DFT results

We ran GGA-PBEsol on the (110) surface of MnFePdNi (Pmm2) (8.5 Å film) and found that its E_surf is 2.0 J/m2.